DFT results

We ran ωB97X-D3(BJ) on an intermediate structure along the reaction coordinate for gas-phase BCl<sub>3</sub> addition to MoOCl<sub>3</sub> yielding Mo(BCl<sub>2</sub>O)Cl<sub>4</sub> (doublet, with both the old and the new bonds) and found that its S − ΣS(free reactants) at 298 K, 1 bar is -178.0 J/(mol K), its Hirshfeld charge of the first reactant fragment is 0.16 e and its α minus β electron population on the first reactant's atoms is 0.98. When the reactant complex of the gas-phase ligand exchange Ir(CH2CHCHCH2)Cp + Al(CH3)3 → Ir(CH2CHCHCH2)(CH3) + Al(CH3)2Cp (singlet) is calculated with ωB97X-D3(BJ), the S − ΣS(free reactants) at 298 K, 1 bar is -188.8 J/(mol K), the additional inter-reactant Ir–Al bond distance is 2.79 Å, the Mayer bond order of the additional Ir–Al bond between the two reactants is 0.26 and the Hirshfeld charge of the first reactant fragment is 0.38 e. When the gas-phase adduct of VCl<sub>4</sub> with CH<sub>3</sub>OH preceding protonolysis to V(CH<sub>3</sub>O)Cl<sub>3</sub> and HCl (total electron spin 1/2) is calculated with ωB97X-D3(BJ), the S − ΣS(free reactants) at 298 K, 1 bar is -144.0 J/(mol K), the Hirshfeld charge of the first reactant fragment is -0.21 e and the α minus β electron population on the first reactant's atoms is 0.99. When the product complex of the gas-phase abstraction Ni(tmeda)Cl2 + Cl → Ni(CH3N(CH2)CH2CH2N(CH3)CH3)Cl2 + HCl (doublet; tmeda: tetramethylethylenediamine) is calculated with ωB97X-D3(BJ) (remark: spin-contaminated), the S − ΣS(free reactants) at 298 K, 1 bar is -111.4 J/(mol K), the Hirshfeld charge of the first reactant fragment is 0.18 e and the α minus β electron population on the first reactant's atoms is 1.00. When the product complex of the gas-phase oxygen transfer NbHCp2 + N2O → NbH(O)Cp2 + N2 (2S+1 = 3) is calculated with ωB97X-D3(BJ), the S − ΣS(free reactants) at 298 K, 1 bar is -102.8 J/(mol K), the Hirshfeld charge of the first reactant fragment is 0.31 e and the α minus β electron population on the first reactant's atoms is 0.99. When the gas-phase adduct of Ta(CH<sub>3</sub>)(NH<sub>2</sub>)<sub>2</sub>Cl<sub>2</sub> with NH<sub>3</sub> preceding protonolysis to Ta(NH<sub>2</sub>)<sub>3</sub>Cl<sub>2</sub> and CH<sub>4</sub> (spin singlet) is calculated with ωB97X-D3(BJ), the S − ΣS(free reactants) at 298 K, 1 bar is -153.4 J/(mol K) and the Hirshfeld charge of the first reactant fragment is -0.25 e. We ran ωB97X-D3(BJ) on the reactant complex of the gas-phase abstraction Cu(P(CH3)3)(acac) + O → Cu(CH3C(O)CHC(CH2)O)(P(CH3)3) + OH (triplet; acac: acetylacetonate) and found that its S − ΣS(free reactants) at 298 K, 1 bar is -120.5 J/(mol K), its additional inter-reactant Cu–O bond distance is 1.83 Å, its Mayer bond order of the additional Cu–O bond between the two reactants is 0.86, its Hirshfeld charge of the first reactant fragment is 0.40 e and its α minus β electron population on the first reactant's atoms is 0.91. We ran ωB97X-D3(BJ) on the reactant complex of the gas-phase reaction Hf(CH3O)(MeCp)2(CH3) + Si(O)(OSiH3)2 → Hf(OSi(OSiH3)2(cyclo[C(CH3)CHCHCHCH]))(CH3O)(MeCp)(CH3) (singlet; second reactant: a molecular model of a silanone, which is an Si=O; surface modeled: silica) and found that its S − ΣS(free reactants) at 298 K, 1 bar is -196.4 J/(mol K) and its Hirshfeld charge of the first reactant fragment is 0.06 e. We ran ωB97X-D3(BJ) (ωB97X-V for some structures) on the product complex of the gas-phase oxygen transfer Ru(cymene) + N2O → RuO(cymene) + N2 (triplet; cymene: p-cymene) and found that its S − ΣS(free reactants) at 298 K, 1 bar is -138.0 J/(mol K). When the gas-phase adduct of Ta(CH<sub>3</sub>)<sub>2</sub>(OH)Cl<sub>2</sub> with H<sub>2</sub>O preceding protonolysis to Ta(CH<sub>3</sub>)(OH)<sub>2</sub>Cl<sub>2</sub> and CH<sub>4</sub> (spin singlet) is calculated with ωB97X-D3(BJ), the S − ΣS(free reactants) at 298 K, 1 bar is -144.6 J/(mol K) and the Hirshfeld charge of the first reactant fragment is -0.18 e. We ran ωB97X-D3(BJ) on the association complex formed by SnCl<sub>2</sub> and SiH(CH<sub>3</sub>)<sub>3</sub> in the gas phase before they exchange ligands to yield SnHCl and SiCl(CH<sub>3</sub>)<sub>3</sub> (spin singlet) and found that its S − ΣS(free reactants) at 298 K, 1 bar is -145.8 J/(mol K) and its Hirshfeld charge of the first reactant fragment is -0.10 e. We ran ωB97X-D3(BJ) on the product complex of the gas-phase ligand exchange ZnCl2 + Al(N(CH3)2)3 → Zn(N(CH3)2)Cl + Al(N(CH3)2)2Cl (singlet) and found that its S − ΣS(free reactants) at 298 K, 1 bar is -169.9 J/(mol K), its additional inter-reactant Zn–N bond distance is 2.02 Å, its Mayer bond order of the additional Zn–N bond between the two reactants is 0.57 and its Hirshfeld charge of the first reactant fragment is -0.09 e. We ran ωB97X-D3(BJ) on the gas-phase adduct of PtF<sub>6</sub> with HI preceding protonolysis to PtF<sub>5</sub>I and HF (2S+1 = 3) and found that its S − ΣS(free reactants) at 298 K, 1 bar is -99.2 J/(mol K), its additional inter-reactant F–I bond distance is 2.38 Å, its Mayer bond order of the additional F–I bond between the two reactants is 0.35, its Hirshfeld charge of the first reactant fragment is -0.55 e and its α minus β electron population on the first reactant's atoms is 1.25. When the product complex of the gas-phase ligand exchange W((CH3)3CN)2(N(CH3)2)2 + Si2H6 → WH((CH3)3CN)2(N(CH3)2) + CH3N(CH3)SiH2SiH3 (spin singlet) is calculated with ωB97X-D3(BJ), the S − ΣS(free reactants) at 298 K, 1 bar is -208.6 J/(mol K) and the Hirshfeld charge of the first reactant fragment is 0.02 e. We ran ωB97X-D3(BJ) on the reactant complex of the gas-phase protolysis Ta((CH3)3CN)(N(CH3)2)3 + HCOOH → Ta((CH3)3CN)(N(CH3)2)2(HCOO) + HN(CH3)2 (spin singlet) and found that its S − ΣS(free reactants) at 298 K, 1 bar is -158.4 J/(mol K) and its Hirshfeld charge of the first reactant fragment is 0.13 e. When the reactant-side complex (gas-phase ligand exchange, RuF5 + Al(CH3)2Cl → RuClF4 + Al(CH3)2F) (multiplicity = 4) is calculated with ωB97X-D3(BJ), the S − ΣS(free reactants) at 298 K, 1 bar is -147.1 J/(mol K), the Hirshfeld charge of the first reactant fragment is -0.37 e and the α minus β electron population on the first reactant's atoms is 2.01.